DFT results

At the GGA-PBE level, a (100)-oriented orthorhombic zinc germanium nitride surface (t_film = 11.0 Å) shows an E_vac − E_CBM of 4.52 eV. According to GGA-PBEsol, a (11-20)-oriented Ca2SeTe surface (R3m, no. 160) (t_film = 9.5 Å) has an E_vac − E_CBM of 2.85 eV. According to HSE06@PBE, a (010)-oriented Al3P2As surface (Imm2, no. 44) (t_film = 11.7 Å) has an E_vac − E_CBM of 4.22 eV. According to DFT-LDA, a sheet of ZrI2 (Pmn21) (2 layers) (remark: doubtful: the result may have an error that comes from the set-up or the analysis) has an E_vac − E_CBM of 3.72 eV.